Simulation summary

PBEsol + Kubo-Greenwood predicts that Ti54Al36O10 (amorphous) (generated by the melt-quench method, ionic motion neglected) (remark: the same calculation in r2SCAN missed its lab check on glasses; a learned potential made the glass) has a residual resistivity ρ0 of 201 μΩ cm.
r²SCAN + Kubo-Greenwood on PBEsol geometries gives atomic site-swapping disorder in orthorhombic zirconium disilicide (ZrSi2) in Cmcm, orthorhombic (direction-averaged, atomic motion neglected, long-range order 0.76, ordered limit 1, random limit 0) (remark: not checked against measurements; the lattice partly rebuilt itself on relaxing) a residual resistivity ρ0 of 202 μΩ cm.
PBEsol + Kubo-Greenwood gives Mo36Si24C40 (amorphous) (generated by the melt-quench method, ionic motion neglected) (remark: the same calculation in r2SCAN missed its lab check on glasses; glasses richer in Si come out far too low; some light atoms bonded to each other; a learned potential made the glass) a residual resistivity ρ0 of 245 μΩ cm.
PBEsol + Kubo-Greenwood gives chlorine atoms randomly occupying cobalt lattice sites in cubic cobalt disilicide (CoSi2) in Fm-3m, cubic (c = 12.1/100 per lattice site, or 36% relative to Co sites only, static ions, directional average) (remark: the true value may be far higher, owing to localization; the lattice partly rebuilt itself on relaxing; a cell changed shape, which a film might not allow; not fully relaxed) a residual resistivity ρ0 of 430 μΩ cm and a residual resistivity per unit defect concentration of 36 μΩ cm per % of sites.
PBEsol + Kubo-Greenwood gives zinc atoms randomly occupying aluminum lattice sites in cubic nickel monoaluminide (NiAl) in Pm-3m, cubic (c = 11.8/100 per lattice site, or 24% relative to Al sites only, static ions, directional average) a residual resistivity ρ0 of 3.3 μΩ cm and a residual resistivity per unit defect concentration of 0.28 μΩ cm per % of sites.
LDA + Kubo-Greenwood on PBEsol geometries gives Ru45Mo30N25 (amorphous) (generated by the melt-quench method, ionic motion neglected) (remark: the same calculation in r2SCAN missed its lab check on glasses; a learned potential made the glass) a residual resistivity ρ0 of 140 μΩ cm.
PBEsol + Kubo-Greenwood gives randomly placed Pd atoms on Cu sites in CuAl2 in I4/mcm (11.9 per 100 lattice sites, or 36% of the Cu sites, atoms at rest, averaged over directions) a residual resistivity ρ0 of 9.2 μΩ cm and a residual resistivity per unit defect concentration of 0.77 μΩ cm per % of sites.
LDA + Kubo-Greenwood on PBEsol geometries gives tungsten atoms randomly occupying copper lattice sites in cubic copper (Cu) in Fm-3m, cubic (defect-to-lattice-site ratio 2.9:100, frozen ions, orientationally averaged) (remark: over 15% unsure, as the sampled cells differ) a residual resistivity ρ0 of 41.6 μΩ cm and a residual resistivity per unit defect concentration of 14 μΩ cm per % of sites.
LDA + Kubo-Greenwood on PBEsol geometries predicts that fluorine atoms randomly occupying molybdenum lattice sites in cubic molybdenum (Mo) in Im-3m, cubic (defect-to-lattice-site ratio 12.0:100, frozen ions, orientationally averaged) (remark: the lattice partly rebuilt itself on relaxing) has a residual resistivity ρ0 of 84.4 μΩ cm and a residual resistivity per unit defect concentration of 7.0 μΩ cm per % of sites.
PBEsol + Kubo-Greenwood predicts that randomly placed Ru atoms on Al sites in Al in Fm-3m (12.0 per 100 lattice sites, atoms at rest, averaged over directions) has a residual resistivity ρ0 of 69.5 μΩ cm and a residual resistivity per unit defect concentration of 5.8 μΩ cm per % of sites.
LDA + Kubo-Greenwood on PBEsol geometries gives randomly distributed B interstitials in cubic scandium trialuminide (Al3Sc) in Pm-3m, cubic (defect-to-lattice-site ratio 12.0:100, frozen ions, orientationally averaged) (remark: not checked against measurements) a residual resistivity ρ0 of 81.8 μΩ cm and a residual resistivity per unit defect concentration of 6.8 μΩ cm per % of sites.
LDA + Kubo-Greenwood on PBEsol geometries predicts that randomly placed Ti atoms on Al sites in Al3Ti in I4/mmm (D022 structure, 3.1 per 100 lattice sites, or 4% of the Al sites, begun with parallel moments, atoms at rest, averaged over directions, two spin channels in parallel) (remark: spin mixing could raise it; relaxed without spin) has a residual resistivity ρ0 of 79.0 μΩ cm and a residual resistivity per unit defect concentration of 25 μΩ cm per % of sites.